Computed values

formula & system & method & remark & result \\
\hline
4H-SiC & Mg incorporated on the Si sublattice next to the H interstitial, 4H polytype, charge +1, spin 1, on the quasi-cubic site of Si, about Cs symmetry, nucleus: Si with 4 C at 1.85 to 1.88 Å, 1.85 Å from the atom with the most spin, mean of 2 alike & PBEsol on HSE06 geometries & - & N↑ − N↓ in the atom's Voronoi cell 0.005 electrons \\
Si(111) capped by a monolayer of Cl, one on each topmost Si & etch step Cl2(g) → Cl (held as an anion, near the surface but with no covalent bond to it) + Cl (on its neighbour Si and a further Si), with the surface's Si-Si parted (the first reaction of Cl2 near the Si-Si back bond of (*Si)3SiCl), surface unit cell of 1.15 nm² & transition-state theory on r2SCAN+rVV10 & this method missed its lab check on barriers; another bond may react more easily & log10 of the rate per vacant site in s⁻¹ for barrier crossing from the gas phase, 1 Torr and 25 °C -23.5; log10 of the rate per vacant site in s⁻¹ for barrier crossing from the gas phase, 1 Torr and 250 °C -12.3; log10 of the rate per vacant site in s⁻¹ for barrier crossing from the gas phase, 1 Torr and 600 °C -6.3; log10 of the rate coefficient in s⁻¹ for crossing the activation barrier from the adsorbed state, 25 °C -16.2; log10 of the rate coefficient in s⁻¹ for crossing the activation barrier from the adsorbed state, 250 °C -4.3 \\
single interstitial Al atom in a-Si$_2$N$_2$O & E$_F$ = E$_{CBM}$ − E$_g$/2 & DD-PBE0 on r2SCAN geometries & not checked against measurements; a learned potential made the glass; the guest binds to a flaw of the glass in some cells & energetically favored charge state 1 e \\
clean Ge(001)-2×1 with −3.0% in-plane biaxial strain & reaction SiH2Cl2(g) → SiH2Cl* + Cl* (dissociative adsorption; the two halves go to facing atoms of two dimer rows) at whichever two nearby dimer atoms give the lowest path (bare Ge and bare Ge), surface cell area 2.41 nm² & r2SCAN+rVV10 & not checked against measurements & reactant adsorption energy (negative if bound) -0.47 eV; reaction energy relative to the separated reactants -1.15 eV \\
amorphous InGaZnO$_4$ with a low mass density of 4.75 g cm⁻³ & In atom (bonded to 5 O at 2.05 to 2.29 Å), no defects, quench #6 & r2SCAN with semicore states & such values missed their lab check, which had only other elements; a learned potential made the glass & ¹¹⁵In NQCC (C_Q) 287 MHz \\
wurtzite ZnO with Mg on 50% of the cation sites & (0001) film at -2% biaxial strain, one quasi-random Zn24Mg24O48 cell & DFT-LDA & not checked against measurements & clamped static relative permittivity perpendicular to the c axis 6.77; static dielectric tensor component ε$_{33}$ at fixed strain 7.46 \\
single gas-phase pair of neutral Be and Ir atoms & lowest-lying state found, measured from the free-atom dissociation limit & scalar-relativistic Hartree-Fock & not checked against measurements; lacks spin-orbit coupling, which matters here & two-body interaction energy at 1.3 Å separation 8.848 eV; two-body interaction energy at 1.4 Å separation 5.048 eV; two-body interaction energy at 1.5 Å separation 2.664 eV; two-body interaction energy at 1.6 Å separation 1.202 eV \\
α-Al$_2$O$_3$ & Co incorporated on the Al sublattice, uncharged defects, mean over crystal directions & HSE06 (partly with r2SCAN force constants) + T-matrix and Boltzmann transport & the same calculation in r2SCAN missed its lab check & lattice thermal conductivity at 300 K for a defect concentration of 1 × 10¹⁷ cm⁻³ 37.3 W/m·K; phonon thermal conductivity at 300 K and a defect density of 1 × 10¹⁸ cm⁻³ 37.3 W/m·K; phonon contribution to the thermal conductivity at 300 K with 1 × 10¹⁹ defects per cm³ 37.1 W/m·K; κ$_{ph}$ (T = 300 K, N$_{def}$ = 1 × 10²⁰ cm⁻³) 35.0 W/m·K; phonon thermal conductivity at 300 K and a defect density of 1 × 10²¹ cm⁻³ 25.6 W/m·K \\
amorphous gallium-zinc oxide (2:1 Ga:Zn) & Zn atom (neighbours O at 1.96, 1.99, 1.99 and 2.06 Å; nearest metal Ga at 2.82 Å; 4.5 Å from the defect) at an O vacancy (charge +1; the missing O was bonded to 1 Ga and 2 Zn; nearest metals Zn at 1.5 Å, Ga at 2.0 Å, Zn at 2.8 Å, Ga at 3.0 Å and Zn at 3.1 Å) & r2SCAN meta-GGA & a learned potential made the glass; this form is never the stable one in HSE06 & s-projected atomic spin population (PAW sphere) 0.003 electrons; l = 1 projected spin population in the atom's PAW augmentation sphere 0.002 electrons; d-orbital spin population in the atom's PAW sphere 0.001 electrons \\
clean ruthenium (0001) surface & reaction Ru(tmm)(CO)3 → C7H5O3Ru* + H* (by C-H scission; Ru(tmm)(CO)3 = tricarbonyl(trimethylenemethane)ruthenium) at a full inhibitor layer of acetic acid (bound by AcOH → C2H3O2* + ½ H2; 7.6 per nm²), less one molecule per cell,, supercell area 1.57 nm², p$_{gas}$ = 10 Pa & transition-state theory on r2SCAN+rVV10 & not checked against measurements; with estimated vibrations & Arrhenius activation energy E$_a$ with the adsorbed state as initial state, T = 250 °C 1.85 eV; log10 of the attempt frequency for reaction from the adsorbed state in s⁻¹ at 250 °C 12.5; decadic logarithm of the rate coefficient in s⁻¹ for reaction out of the adsorbed state at 250 °C -5.3; log10 of the reverse rate constant in s⁻¹ at 250 °C 8.3; log10 of the reactive sticking coefficient at 250 °C -19.5 \\
*SiCl$_2$CH$_3$ → *CH$_3$ + *SiCl$_2$ on the Si-terminated (111) facet of NiSi$_2$ & - & harmonic transition-state theory on r2SCAN+rVV10//rev-vdW-DF2 & the same calculation in rev-vdW-DF2 missed its lab check on barriers & lg(k$_{fwd}$/s⁻¹) at 200 °C -6.8; lg(k$_{fwd}$/s⁻¹) at 300 °C -3.5; lg(k$_{fwd}$/s⁻¹) at 400 °C -1.1; log10 of the reverse rate coefficient in s⁻¹ per surface site at 300 °C, for unit coverages of the reacting species -1.6 \\
gas-phase reaction TaCl4I → TaCl3I + Cl & - & ωB97M-V//PBE0-D3(BJ) & - & reaction enthalpy for bond cleavage at 298 K 335.5 kJ/mol; Gibbs free energy of reaction at 298 K and 1 bar 291 kJ/mol; Gibbs free energy of reaction at 500 K and 1 bar 261 kJ/mol; Gibbs free energy of reaction at 700 K and 1 bar 231 kJ/mol \\